Computed values

At the hybrid DFT (HSE06) level, PbBi2ZrO6 (R32) shows a calculated smallest direct gap of 1.822 eV.
At the RPBE level, Al1 N6 Sc5 (P2/m) shows a calculated smallest direct gap of 0.255 eV.